DFT results

r²SCAN+rVV10 gives the reaction O-SiHCl2* + H2O + H2O → O-SiHCl(OH)* + HCl + H2O (co-reactant's ligand exchange; following O-H* + SiHCl3 → O-SiHCl2* + HCl; the grafted Si is bonded to one O of the surface) on silanol-terminated SiO2(101) in the α-cristobalite structure, αOH = 4.9 OH/nm² (single silanols only) (A = 1.63 nm² per surface cell) (remark: not checked against measurements) an E_coads of both molecules before reaction, negative = bound of -1.37 eV, a reaction energy after desorption of the gaseous product, relative to the separated reactants of -0.37 eV, a reaction energy at the most stable site found, from separated reactants to separated products of -0.42 eV, an energy of the adsorbed products relative to the separated reactants, before desorption of -1.23 eV and an energy cost of releasing both volatile products from the surface into the gas phase of 0.87 eV.

r²SCAN on r²SCAN+rVV10 geometries predicts that intact adsorbed B2H6 on RuAl(110) (clean surface) (θ = 1.00 nm⁻²) (remark: at best metastable, as a reacted form is lower) has a work function Φ of the adsorbate/substrate system of 4.48 eV.

r²SCAN+rVV10 gives HfO2 in the polar orthorhombic Pca2_1 phase (stress-free, single domain, axis 1 the long one and 3 along the polarization as counted from fluorite) (remark: not checked against measurements) a piezoelectric strain constant d33 of -2.1 pm/V, a piezoelectric strain constant d31 of -2.4 pm/V, a piezoelectric strain constant d32 of -1.8 pm/V, a piezoelectric strain constant d15 of -2.3 pm/V, a piezoelectric strain constant d24 of 6.4 pm/V and a d33,f (clamped film, along c) of -3.42 pm/V.

B3LYP-D4/C-PCM predicts that Ge–H bond cleavage in the germanium cluster model Ge(GeH3)(OH)2-H by OH⁻ in aqueous solution (3 extra explicit H2O, [etchant] = 1 M, associative pathway) (remark: this method missed its lab check; ωB97M-V's barriers for Ge and SiGe are far above those from measured etch rates) has a Gibbs free energy increase at 25 °C between the two points that define the ωB97M-V barrier of 111.9 kJ mol⁻¹.

r2SCAN meta-GGA predicts that the Li–N complex (LiZn–NO) in InGaZnO4 (IGZO) (space group P2/m, monoclinic) (Ga and Zn ordered in rows, charge +3, C1 symmetry, local vibrational mode: the highest of 3 found about its light atoms) (remark: its lab check passed, but had no case like this; further local modes may be missing) has a harmonic wavenumber of 1134 cm⁻¹, a harmonic LVM frequency (defect nitrogen as ¹⁵N instead of ¹⁴N) of 1113 cm⁻¹ and a harmonic LVM frequency with one ¹⁶O located 1.33 Å from the defect N replaced by ¹⁸O of 1113 cm⁻¹.

rev-vdW-DF2 predicts that Mo–S divacancy in freestanding monolayer 2H-MoS2 (remark: such values missed their lab check) has a (+1/0) level relative to the valence band maximum of -0.08 eV, a (+1/0) level's depth below the conduction band minimum of 1.81 eV, a Fermi-level position of the +1/0 charge-state transition, with the vacuum level as zero of -6.24 eV, a (0/−1) level relative to the valence band maximum of 1.04 eV, a (0/−1) level's depth below the conduction band minimum of 0.68 eV and a Fermi-level position of the 0/-1 charge-state transition, with the vacuum level as zero of -5.12 eV.

HSE06 (partly with r²SCAN force constants) + T-matrix and Boltzmann transport predicts that a substitutional F impurity at the P site (FP) in cubic aluminum phosphide (zero net charge, vacancy-interstitial-type complex with fluorine off-center, concentration 1x10^20 cm^-3) (remark: the same calculation in r2SCAN missed its lab check) has an average phonon-defect scattering rate at 1 THz due to force-constant changes only of 0.31 ns⁻¹, an average phonon-defect scattering rate at 1.5 THz due to force-constant changes only of 2.1 ns⁻¹, an average phonon-defect scattering rate at 2 THz due to force-constant changes only of 13 ns⁻¹, an average phonon-defect scattering rate at 3 THz due to force-constant changes only of 150 ns⁻¹, an average phonon-defect scattering rate at 4 THz due to force-constant changes only of 98 ns⁻¹ and an average phonon-defect scattering rate at 6 THz due to force-constant changes only of 120 ns⁻¹.

B2GP-PLYP-D3(BJ)//ωB97X-D3(BJ) gives gaseous Al(SiH3)2 (name: bis(silyl)aluminium) (remark: not checked against measurements) a vertical ionization energy of 7.14 eV, an adiabatic ionization potential of 6.28 eV, a vertical electron affinity of 1.15 eV, an adiabatic electron affinity (AEA) of 1.72 eV and a first VDE of the corresponding monoanion of 2.24 eV.

r²SCAN+rVV10 gives NH2 adsorbate on a clean TiSi2(001) substrate (C54 phase) (adsorbed without dissociation, 0.64/nm²) (remark: the thin slab distorts; the surface is metastable, as it has a lower form) a deformation energy of the substrate of 0.15 eV, a distortion energy of the adsorbate, E_dist,ads of 0.03 eV, a ΔE_int of the deformed adsorbate and slab of -3.84 eV, a nonlocal dispersion contribution to the adsorption energy of -0.13 eV, a ΔZPE_ads of 0.21 eV and a highest normal-mode wavenumber of the adsorbate in the harmonic approximation of 3518 cm⁻¹.

DFT (PBEsol) predicts that Ruddlesden-Popper Sr4Ti3O10 with 2 La_Sr + 2 Al_Ti in a supercell of 2 formula units (lowest arrangement found, stress-free, space group P1, the ideal Ruddlesden-Popper cell's axes a ≤ b) (remark: not checked against measurements) has a cell length a of 3.845 angstrom, a b of 3.845 angstrom, a lattice constant c of 27.889 angstrom, a V/Z of 206.13 Å3, a ⟨B–X–B⟩ angle (B = octahedral cation, X = bridging anion) of 172.4 deg and a largest departure of a unit-cell angle from 90° of 0.1 deg.

ωB97M-V//ωB97X-D3(BJ) gives the dissociation of RuO(OH)2⁺ into RuO(OH) and OH⁺ in the gas phase (remark: not checked against measurements; a ground state's spin is unsure) a dissociation energy D_0 of 6.94 eV.

r2SCAN meta-GGA predicts that S on N's site in beta-Si3N4 (space group P63/m) (on the N site with 3 Si neighbours at a mean 1.73 Å, net spin 0 μB at charge +1 and 1 μB at charge 0) (remark: one charge is never the lowest (negative U); one vibration describes it poorly; such barriers missed their lab check, and real ones can be far lower) has a height of the crossing point above the initial-state minimum in the configuration coordinate diagram, hole capture at q = 0 of 0.20 eV.

r2SCAN meta-GGA gives ScIrGe (space group Pnma, orthorhombic) (crystal structure from r2SCAN, cell edges b, a, c in order of increasing length) a specific Sharvin conductance, (001) plane of 0.163 ×10¹⁵ S/m², a specific Sharvin conductance, (100) plane of 0.130 ×10¹⁵ S/m², a specific Sharvin conductance, (010) plane of 0.170 ×10¹⁵ S/m², a specific Sharvin conductance, (110) plane of 0.160 ×10¹⁵ S/m², a specific Sharvin conductance, (101) plane of 0.155 ×10¹⁵ S/m² and a specific Sharvin conductance, (011) plane of 0.178 ×10¹⁵ S/m².

r²SCAN+rVV10 predicts that dangling bond on a silicon atom with two Si and one O nearest neighbors, in the vicinity of the SiO2/Si(001) interface (1.2 Å into the Si from interface 1, total charge 0, reaction: Si• + H2O → Si-OH + H) (remark: one path at one site in one model; the released atom ends up bonded, not free; an end point may not be fully relaxed; more than one step, with one saddle converged; not checked against measurements) has a transition-state energy relative to the isolated neutral dangling bond and gas-phase H2O of 0.04 eV.

HSE06 + Boltzmann transport with a constant mean free path gives Pt2Te3 (space group R-3m, rhombohedral) (geometry optimized at the r²SCAN level) (remark: the same calculation in r2SCAN missed its lab check; without dispersion, so weakly bound layers or chains may lie too far apart; so anisotropic that a polycrystal's value can lie far from the mean) an apparent carrier density 1/(e·abs(⟨RH⟩)) at 295 K of 0.747 ×10²² cm⁻³ and a Hall mobility μH at 295 K per nanometer of mean free path of 2.61 cm2/V·s.

ωB97M-V//PBE0-D3(BJ) gives the gas-phase reaction Al(C2H5)F2 → AlHF2 + C2H4 (remark: this method missed its lab check on main-group barriers) a ΔH‡(298 K), single step of 165.6 kJ mol⁻¹.